HSE06 on r²SCAN geometries predicts that an O vacancy (charge +1; the missing O was bonded to 3 Ga; nearest metals Ga at 1.7 Å, Ga at 1.9 Å, Ga at 2.4 Å, Ga at 3.3 Å and Ga at 3.6 Å) in amorphous Ga2O3 (remark: not checked against measurements; a learned potential made the glass; this form is never the stable one in HSE06) has a second-moment width √M$_{2}$ of the full In, Ga and H ESR hyperfine envelope of 59.5 mT, an overall ESR hyperfine broadening from In, Ga and H nuclei (standard deviation σ, single dominant nucleus excluded) of 39.3 mT and a spin participation ratio (as a fraction of a cell of about 180 atoms) of 0.042. LAK on r²SCAN geometries gives an O vacancy holding one H (charge 0; as H on metal; the missing O was bonded to 3 Ga; nearest metals Ga at 1.7 Å, Ga at 1.9 Å, Ga at 2.2 Å, Zn at 3.1 Å and Ga at 3.1 Å) in non-crystalline Ga-Zn oxide of metal composition Ga:Zn = 2:1 (remark: not checked against measurements; a learned potential made the glass; this form is never the stable one in HSE06) a second-moment width √M$_{2}$ of the full In, Ga and H ESR hyperfine envelope of 104.9 mT, an overall ESR hyperfine broadening from In, Ga and H nuclei (standard deviation σ, single dominant nucleus excluded) of 17.0 mT and a spin participation ratio (as a fraction of a cell of about 170 atoms) of 0.037. DFT (r2SCAN) gives interstitial H (charge 0; as H on metal; nearest metals Zn at 1.7 Å, Zn at 1.8 Å, Ga at 3.2 Å, Ga at 3.3 Å and Ga at 3.3 Å) in non-crystalline Ga-Zn oxide of metal composition Ga:Zn = 1:1 (remark: not checked against measurements; a learned potential made the glass; the structure isn't a minimum in HSE06; this form is never the stable one in HSE06) a second-moment width √M$_{2}$ of the full In, Ga and H ESR hyperfine envelope of 12.9 mT, an overall ESR hyperfine broadening from In, Ga and H nuclei (standard deviation σ, single dominant nucleus excluded) of 1.4 mT and a spin participation ratio (as a fraction of a cell of about 160 atoms) of 0.057. DFT (r2SCAN) predicts that an O vacancy (charge +1; the missing O was bonded to 3 In and 1 Ga; nearest metals Ga at 1.7 Å, In at 1.9 Å, In at 2.4 Å, In at 3.2 Å and Ga at 3.4 Å) in non-crystalline In-Ga oxide of metal composition In:Ga = 3:1 (remark: not checked against measurements; a learned potential made the glass; it may ionize in a larger cell; this form is never the stable one in HSE06) has a second-moment width √M$_{2}$ of the full In, Ga and H ESR hyperfine envelope of 290.3 mT, an overall ESR hyperfine broadening from In, Ga and H nuclei (standard deviation σ, single dominant nucleus excluded) of 47.8 mT and a spin participation ratio (as a fraction of a cell of about 180 atoms) of 0.061. HSE06 on r²SCAN geometries gives an O vacancy (charge +1; the missing O was bonded to 1 In, 1 Ga and 1 Zn; nearest metals In at 1.8 Å, Zn at 2.1 Å, Ga at 2.8 Å, In at 3.0 Å and Ga at 3.3 Å) in InGaZnO$_{4}$ (amorphous, low density, 5.24 g/cm³) (remark: not checked against measurements; a learned potential made the glass; this form is never the stable one in HSE06) a second-moment width √M$_{2}$ of the full In, Ga and H ESR hyperfine envelope of 539.4 mT, an overall ESR hyperfine broadening from In, Ga and H nuclei (standard deviation σ, single dominant nucleus excluded) of 9.3 mT and a spin participation ratio (as a fraction of a cell of about 170 atoms) of 0.024. DFT (r2SCAN) gives an O vacancy holding one H (charge 0; as H on metal; the missing O was bonded to 2 Ga and 1 Zn; nearest metals Ga at 1.8 Å, Zn at 2.0 Å, Ga at 2.2 Å, Ga at 2.6 Å and Ga at 2.8 Å) in non-crystalline Ga-Zn oxide of metal composition Ga:Zn = 5:1 (remark: not checked against measurements; a learned potential made the glass; this form is never the stable one in HSE06) a second-moment width √M$_{2}$ of the full In, Ga and H ESR hyperfine envelope of 80.2 mT, an overall ESR hyperfine broadening from In, Ga and H nuclei (standard deviation σ, single dominant nucleus excluded) of 6.2 mT and a spin participation ratio (as a fraction of a cell of about 170 atoms) of 0.045. HSE06 on r²SCAN geometries gives an O vacancy (charge +1; the missing O was bonded to 1 Ga and 3 Zn; nearest metals Zn at 1.4 Å, Zn at 2.1 Å, Zn at 2.2 Å, Ga at 2.3 Å and Zn at 3.4 Å) in non-crystalline Ga-Zn oxide of metal composition Ga:Zn = 1:5 (remark: not checked against measurements; a learned potential made the glass; this form is never the stable one in HSE06) a second-moment width √M$_{2}$ of the full In, Ga and H ESR hyperfine envelope of 2.7 mT, an overall ESR hyperfine broadening from In, Ga and H nuclei (standard deviation σ, single dominant nucleus excluded) of 2.2 mT and a spin participation ratio (as a fraction of a cell of about 150 atoms) of 0.054. HSE06 on r²SCAN geometries gives an O vacancy holding two H (charge +1; as two H on metals; the missing O was bonded to 1 In, 1 Ga and 1 Zn; nearest metals Zn at 1.7 Å, Ga at 2.0 Å, In at 2.3 Å, Ga at 2.8 Å and Zn at 3.6 Å) in non-crystalline In–Ga–Zn oxide with [In]:[Ga]:[Zn] = 2:1:1 (remark: not checked against measurements; a learned potential made the glass; the structure isn't a minimum in HSE06; this form is never the stable one in HSE06) a second-moment width √M$_{2}$ of the full In, Ga and H ESR hyperfine envelope of 18.7 mT, an overall ESR hyperfine broadening from In, Ga and H nuclei (standard deviation σ, single dominant nucleus excluded) of 13.9 mT and a spin participation ratio (as a fraction of a cell of about 170 atoms) of 0.049. HSE06 on r²SCAN geometries gives an O vacancy (charge +1; the missing O was bonded to 2 In and 2 Zn; nearest metals In at 1.7 Å, Zn at 2.2 Å, Zn at 2.5 Å, In at 2.6 Å and Zn at 2.9 Å) in non-crystalline In-Zn oxide of metal composition In:Zn = 1:2 (remark: not checked against measurements; a learned potential made the glass; it may ionize in a larger cell; this form is never the stable one in HSE06) a second-moment width √M$_{2}$ of the full In, Ga and H ESR hyperfine envelope of 293.3 mT, an overall ESR hyperfine broadening from In, Ga and H nuclei (standard deviation σ, single dominant nucleus excluded) of 7.9 mT and a spin participation ratio (as a fraction of a cell of about 160 atoms) of 0.045. LAK on r²SCAN geometries predicts that an O vacancy (charge +1; the missing O was bonded to 3 In and 1 Zn; nearest metals Zn at 1.7 Å, In at 2.1 Å, In at 2.4 Å, In at 2.7 Å and In at 3.4 Å) in non-crystalline In–Ga–Zn oxide with [In]:[Ga]:[Zn] = 3:1:2 (remark: not checked against measurements; a learned potential made the glass; it may ionize in a larger cell; this form is never the stable one in HSE06) has a second-moment width √M$_{2}$ of the full In, Ga and H ESR hyperfine envelope of 341.2 mT, an overall ESR hyperfine broadening from In, Ga and H nuclei (standard deviation σ, single dominant nucleus excluded) of 21.0 mT and a spin participation ratio (as a fraction of a cell of about 170 atoms) of 0.051. DFT (r2SCAN) predicts that an O vacancy (charge +1; the missing O was bonded to 3 Ga; nearest metals Ga at 1.8 Å, Ga at 1.9 Å, Ga at 2.1 Å, Zn at 2.7 Å and Ga at 3.6 Å) in non-crystalline In–Ga–Zn oxide with [In]:[Ga]:[Zn] = 1:2:1 (remark: not checked against measurements; a learned potential made the glass; this form is never the stable one in HSE06) has a second-moment width √M$_{2}$ of the full In, Ga and H ESR hyperfine envelope of 109.0 mT, an overall ESR hyperfine broadening from In, Ga and H nuclei (standard deviation σ, single dominant nucleus excluded) of 7.9 mT and a spin participation ratio (as a fraction of a cell of about 170 atoms) of 0.030. DFT (r2SCAN) gives an O vacancy (charge +1; the missing O was bonded to 1 In and 3 Zn; nearest metals Zn at 1.6 Å, Zn at 1.9 Å, In at 2.5 Å, Zn at 3.2 Å and Zn at 3.5 Å) in non-crystalline In–Ga–Zn oxide with [In]:[Ga]:[Zn] = 2:1:2 (remark: not checked against measurements; a learned potential made the glass; this form is never the stable one in HSE06) a second-moment width √M$_{2}$ of the full In, Ga and H ESR hyperfine envelope of 25.3 mT, an overall ESR hyperfine broadening from In, Ga and H nuclei (standard deviation σ, single dominant nucleus excluded) of 17.2 mT and a spin participation ratio (as a fraction of a cell of about 160 atoms) of 0.066.